First-principles data

| crystal | symmetry | system | functional | remark | result | expt. |
|---|---|---|---|---|---|---|
| Hf2Se3 | R-3 | neutral Hf monovacancy (site 1 of 3), 30-atom cell | r2SCAN meta-GGA | - | density of states within about 0.4 eV of the Fermi level 0.368 states/eV per atom | - |
| RhBiS2 | R-3m | - | r2SCAN+SOC | - | density of states within about 0.4 eV of the Fermi level 0.245 states/eV per atom | - |
| C14 Laves phase NbCo2 | - | - | r2SCAN meta-GGA | - | lattice constant a 4.794 Å; lattice constant c 7.895 Å | - |
| AgGaP2Se6 | P-31c | substitutional Ge on the Ga site, 1 in 4 | HSE06+D3(BJ) | - | substitution energy 1.4 eV | - |
| PtGeS | Pca21 | (100) surface, 11.7 Å film | HSE06 hybrid DFT | - | calculated smallest direct gap 0.648 eV | - |
| ThOI2 | R3m | nanosheet, 1 layer | DFT-LDA | - | electron affinity 4.5 eV | - |
| Rh2Ni3 | Immm | - | HSE06 hybrid DFT | - | net magnetic moment 1.0 μB/atom | - |
| SrZn2InGa | I4mm | (100) surface, 6.6 Å film | HSE12s | - | calculated band gap 0.0 eV | - |
| Nb7Mo | I4/mmm | substitutional Re on the Mo site, 1 in 4 | GGA-PBEsol | - | substitution energy -0.6 eV | - |
| Ga4NP2As | P-4m2 | neutral As monovacancy, 32-atom cell, from the pure elements | HSE06 hybrid DFT | doubtful: it includes the strain energy of another functional's geometry | formation energy 3.2 eV | - |
| Hf3GeO8 | I-42m | Sc substituting for Hf (8-fold site), 1 in 12 | HSE06 hybrid DFT | doubtful | net spin moment of the cell 0.500 μB; largest spin moment on one atom 0.062 μB | - |
| NaHf2VF11 | C2/m | neutral F monovacancy (site 1 of 5), 30-atom cell | PBEsol+DMFT | - | largest lasting moment of a d shell in the paramagnet 2.971 μB; largest instantaneous moment of a d shell 3.004 μB | - |
| Sr5Sn2 | - | (001) slab, about 8 Å thick, with Pb for the outermost Sn | r2SCAN meta-GGA | - | ionization energy 2.9 eV | - |
| Ba2BiInSe5 | Cmc21 | substitutional Ti on the Bi site, 25% Ti | vdW-DF-C09 | doubtful: the moment doesn't fit the electron count, so bands are partly filled on this k-mesh | net spin moment of the cell 0.889 μB; largest spin moment on one atom 0.864 μB | - |
| Pb2Hf5ZrO14 | Pm | - | SevenNet-l3i5+D3(BJ) (machine-learned potential) | - | formation energy -3.1 eV/atom | - |
| ScBi4SbTe9 | Cm | - | rVV10 | - | hole mass (harmonic mean over directions) 1.004 m_e | - |
| In8Se5S3 | Cm | - | rev-vdW-DF2 | - | volume 29 Å³/atom | - |
| BaAg6In6 | C2/m | - | r2SCAN meta-GGA | - | lattice constant a 11.47 Å; lattice constant b 9.985 Å; lattice constant c 5.801 Å | - |
| HgSn3SbP | P21/m | (010) surface, 6.0 Å film | GGA-PBEsol | - | surface energy 0.4 J/m2 | - |
| Y6NiIn2 | P-62m | neutral Y monovacancy (14-fold site), 27-atom cell, from the pure elements | r2SCAN+SOC | doubtful: it includes the strain energy of another functional's geometry | formation energy 2.1 eV | - |
| AuCu14Zn | Amm2 | neutral Cu monovacancy (site 1 of 7), 48-atom cell | r2SCAN meta-GGA | - | mean outward shift of the defect site's first shell of neighbours -0.023 Å; largest shift of a host atom 0.042 Å | - |
| Nb3Ru | Fm-3m | substitutional Mo on the Nb site (next to 8 Nb), 1 in 24 | r2SCAN+D3(BJ)-ATM | doubtful: the k-mesh, or the interpolation on it, may be too coarse | density of states within about 0.4 eV of the Fermi level 0.551 states/eV per atom | - |
| K2Mg2AsSb | P4mm | - | r2SCAN meta-GGA | doubtful | hole mass (harmonic mean over directions) 0.597 m_e | - |
| MnNi6Zn | P4/mmm | neutral Ni monovacancy (site 2 of 2), 32-atom cell, from the pure elements | r2SCAN+rVV10 | - | formation energy 1.8 eV | - |
| SnSi4 | Cm | Ge substituting for Si (site 2 of 5), 1 in 24 | BLYP | doubtful: it includes the strain energy of another functional's geometry | substitution energy 0.1 eV | - |
| La2Ni2O5 | P42/m | - | r2SCAN0 | - | volume 13 Å³/atom | - |
| AgCl | R3m | (11-20) surface, 10.4 Å film | HSE06 hybrid DFT | - | calculated smallest direct gap 2.910 eV | bulk AgCl (Fm-3m): smallest direct gap 5.15 eV |
| Ag3Cu2 | P4mm | (110) surface, 4.0 Å film | HSE06 hybrid DFT | - | calculated band gap 0.0 eV | - |
| Ag4Al5 | P-1 | (001) surface, 13.5 Å film | GGA-PBEsol | - | work function 4.5 eV | - |
| IrNiSi | F-43m | substitutional Ga on the Si site, 1 in 8 | r2SCAN+SOC | - | substitution energy 1.6 eV | - |
| Ti3Ga | Pmmn | (001) surface, 10.2 Å film | optB88-vdW | - | work function 3.6 eV | - |
| Ba2SO | P-4m2 | - | BEEF-vdW | - | elastic Debye temperature 116.4 K | - |